{"formula": "trigonal Au7Cu2", "sg": "P-31m", "case": "zinc-for-gold substitution (next to 6 Au and 6 Cu), 1 out of 21", "xc": "HSE06", "substitution energy [eV]": -0.4}
{"formula": "orthorhombic CaO4Ti2", "sg": "Cmcm", "case": "scandium-for-calcium substitution, 1 out of 6", "xc": "r2SCAN+D3(BJ)-ATM", "substitution energy [eV]": 0.5}
{"formula": "kesterite Cu2GeS4Zn", "sg": "I-4", "case": "beryllium-for-zinc substitution, 1 out of 4", "xc": "WC", "remark": "doubtful: it includes the strain energy of another functional's geometry", "substitution energy [eV]": -0.5}
{"formula": "tetragonal AsBiK2Mg2", "sg": "P4mm", "case": "calcium-for-magnesium substitution, 1 out of 8", "xc": "HSE06", "substitution energy [eV]": -0.5}
{"formula": "tetragonal Nb5Se4", "sg": "I4/m", "case": "tungsten-for-niobium substitution (12-fold site), 1 out of 15", "xc": "rev-vdW-DF2", "remark": "doubtful: it includes the strain energy of another functional's geometry", "substitution energy [eV]": 1.1}
{"formula": "orthorhombic Cd2Se3Zn", "sg": "Imm2", "case": "gallium-for-cadmium substitution, 1 out of 10", "xc": "r²SCAN", "substitution energy [eV]": 1.2}
{"formula": "monoclinic CuO3S", "sg": "C2/m", "case": "selenium-for-oxygen substitution (2-fold site), 1 out of 18", "xc": "r2SCAN+D4", "remark": "doubtful: it includes the strain energy of another functional's geometry", "substitution energy [eV]": 2.6}
{"formula": "rhombohedral AlO6Sc2V", "sg": "R3", "case": "silicon-for-aluminum substitution, 1 out of 4", "xc": "r²SCAN", "substitution energy [eV]": 1.8}